Calculated properties

| Crystal | Symmetry | System | Functional | Remark | Average outward displacement of the defect's nearest neighbors [Å] | Displacement d<sub>max</sub> of the most displaced host atom [Å] |
|---|---|---|---|---|---|---|
| ZrMoN2 | P-6 | neutral Mo vacancy (site 2 of 3), 36-atom cell | GGA-PBE | - | 0.077 | 0.144 |
| rhombohedral CuCrS<sub>2</sub> (copper chromium disulfide) | R3m, No. 160 | neutral sulfur antisite on the copper site (S<sub>Cu</sub>), 28-atom cell | GGA-PBEsol | - | 0.139 | 0.334 |
| monoclinic CaGa<sub>4</sub>O<sub>7</sub> | C2/c, No. 15 | neutral gallium vacancy defect (Vac<sub>Ga</sub>) (site 1 of 2), 24-atom cell | GGA-PBE | - | 0.135 | 0.604 |
| tausonite (strontium titanium trioxide) | - | neutral titanium vacancy defect (Vac<sub>Ti</sub>), 40-atom cell | GGA-PBEsol | - | 0.079 | 0.124 |
| orthorhombic Al<sub>5</sub>Ti<sub>3</sub> | Pmmm, No. 47 | neutral titanium antisite on the aluminum site (Ti<sub>Al</sub>) (site 1 of 4), 32-atom cell | GGA-PBEsol | - | -0.013 | 0.043 |
| monoclinic ordered PbS<sub>0.6</sub>Se<sub>0.4</sub> | C2/m, No. 12 | neutral lead vacancy defect (Vac<sub>Pb</sub>) (site 3 of 3), 30-atom cell | r²SCAN | - | 0.146 | 0.162 |
| B1 yttrium monoantimonide | - | neutral antimony vacancy defect (Vac<sub>Sb</sub>), 32-atom cell | GGA-PBEsol | - | 0.033 | 0.033 |
| rhombohedral ordered Al<sub>1.5</sub>Ga<sub>0.5</sub>O<sub>3</sub> | R3, No. 146 | neutral gallium antisite on the aluminum site (Ga<sub>Al</sub>) (site 2 of 3), 40-atom cell | GGA-PBEsol | - | 0.050 | 0.063 |
| trigonal Al<sub>3</sub>Co<sub>2</sub>Ni | P-3m1, No. 164 | neutral nickel vacancy defect (Vac<sub>Ni</sub>), 36-atom cell | GGA-PBE | - | -0.099 | 0.099 |
| orthorhombic ordered Sn<sub>0.25</sub>Ge<sub>0.25</sub>Si<sub>0.5</sub>O<sub>2</sub> | Imm2, No. 44 | neutral oxygen vacancy defect (Vac<sub>O</sub>) (site 3 of 4), 36-atom cell | GGA-PBEsol | - | 0.071 | 0.469 |
| orthorhombic ordered Cd<sub>0.25</sub>Zn<sub>0.75</sub>S<sub>0.5</sub>Se<sub>0.5</sub> | Cmm2, No. 35 | neutral zinc vacancy defect (Vac<sub>Zn</sub>) (site 2 of 2), 32-atom cell | GGA-PBEsol | - | -0.100 | 0.237 |
| Mg2ZnO3 | P-3m1 | neutral Mg-on-Zn antisite, 24-atom cell | GGA-PBEsol | - | -0.022 | 0.022 |
| rhombohedral ordered K<sub>0.5</sub>Li<sub>0.5</sub>TaO<sub>3</sub> | R3, No. 146 | neutral lithium antisite on the tantalum site (Li<sub>Ta</sub>) (site 2 of 2), 30-atom cell | GGA-PBEsol | - | 0.206 | 0.378 |
| hexagonal S<sub>4</sub>TaW | P-6m2, No. 187 | neutral sulfur vacancy defect (Vac<sub>S</sub>) (next to 3 Ta), 24-atom cell | PBE+D3(BJ) | - | 0.142 | 0.300 |
| trigonal C<sub>3</sub>Si<sub>2</sub>Sn | P3m1, No. 156 | neutral silicon antisite on the tin site (Si<sub>Sn</sub>), 54-atom cell | GGA-PBEsol | - | -0.187 | 0.205 |
| hexagonal Ga<sub>3</sub>Hf<sub>3</sub>Nb<sub>2</sub> | P6<sub>3</sub>/mcm, No. 193 | neutral niobium vacancy defect (Vac<sub>Nb</sub>), 32-atom cell | LDA | - | -0.058 | 0.069 |
| trigonal ordered Sn<sub>0.25</sub>Ge<sub>0.75</sub> | P3m1, No. 156 | neutral germanium antisite on the tin site (Ge<sub>Sn</sub>) (site 1 of 2), 32-atom cell | LDA | - | -0.124 | 0.161 |
| orthorhombic Ir<sub>2</sub>Si<sub>2</sub>TaZr | Pmn2<sub>1</sub>, No. 31 | neutral iridium antisite on the zirconium site (Ir<sub>Zr</sub>), 24-atom cell | r²SCAN | - | -0.037 | 0.091 |
| monoclinic ordered Hg<sub>0.4</sub>Zn<sub>0.6</sub>S | Cm, No. 8 | neutral sulfur vacancy defect (Vac<sub>S</sub>) (site 2 of 5), 30-atom cell | r²SCAN | - | -0.198 | 0.604 |
| FeSi-type ruthenium monosilicide | - | neutral ruthenium vacancy defect (Vac<sub>Ru</sub>), 32-atom cell | GGA-PBEsol | - | -0.065 | 0.166 |
| cubic CuFeIr<sub>4</sub>Se<sub>8</sub> | F-43m, No. 216 | neutral iron antisite on the iridium site (Fe<sub>Ir</sub>), 28-atom cell | GGA-PBE | not the ground state | -0.049 | 0.086 |
| TiSiC2 | P1 | neutral Si vacancy (site 2 of 4), 48-atom cell | r²SCAN | - | 1.280 | 1.696 |
| trigonal AlIn<sub>5</sub>N<sub>6</sub> | P3m1, No. 156 | neutral indium vacancy defect (Vac<sub>In</sub>) (site 1 of 5), 36-atom cell | GGA-PBEsol | - | 0.190 | 0.257 |
| monoclinic NbO<sub>5</sub>Ta | Pm, No. 6 | neutral tantalum vacancy defect (Vac<sub>Ta</sub>), 28-atom cell | GGA-PBEsol | - | 0.121 | 0.584 |